Computed values

[r2SCAN+SOC] Mg3Be3Se4Te2 (space group P3m1): directional harmonic mean hole mass ⟨1/mh*⟩⁻¹ = 0.448 m_e
[r2SCAN+D3(BJ)] HgAlSI (space group P3m1): directional harmonic mean hole mass ⟨1/mh*⟩⁻¹ = 0.582 m_e
[TASK] Cd4ZnTe5 (space group R3m): directional harmonic mean hole mass ⟨1/mh*⟩⁻¹ = 0.285 m_e
[DFT-PBEsol] Cs2BaMgI2Br4 (space group I4/mmm): directional harmonic mean hole mass ⟨1/mh*⟩⁻¹ = 1.313 m_e
[DFT (r2SCAN)] MgZnSiS4 (space group Imma): directional harmonic mean hole mass ⟨1/mh*⟩⁻¹ = 0.596 m_e, highest phonon frequency at q = 0 for the cell used in the calculation = 467.7 cm^-1, Mg2SiS4–Zn2SiS4 mixing energy (Fd-3m endmembers as reference) = 3.521 meV per atom
[TASK] K2CsI2Br (space group Immm): directional harmonic mean hole mass ⟨1/mh*⟩⁻¹ = 1.614 m_e
[TASK] SnSi6C7 (space group R3m): directional harmonic mean hole mass ⟨1/mh*⟩⁻¹ = 0.588 m_e
[AK13] SrAlGaPo4 (space group I222): directional harmonic mean hole mass ⟨1/mh*⟩⁻¹ = 0.292 m_e
[TASK] HfP2O6F2 (space group P-3m1) (remark: doubtful): directional harmonic mean hole mass ⟨1/mh*⟩⁻¹ = 2.281 m_e
[DFT (r2SCAN)] AuAlSeS (space group P-1): directional harmonic mean hole mass ⟨1/mh*⟩⁻¹ = 0.418 m_e, highest phonon frequency at q = 0 for the cell used in the calculation = 415.6 cm^-1, AuAlS2–AuAlSe2 mixing energy (C2/c endmembers as reference) = 16.58 meV per atom
[MS2] ZrAuGa (space group F-43m) (remark: doubtful): directional harmonic mean hole mass ⟨1/mh*⟩⁻¹ = 0.876 m_e
[SCAN+rVV10] CoSnCl6 (space group R-3): directional harmonic mean hole mass ⟨1/mh*⟩⁻¹ = 3.307 m_e, highest spin moment of any atom = 2.586 Bohr magnetons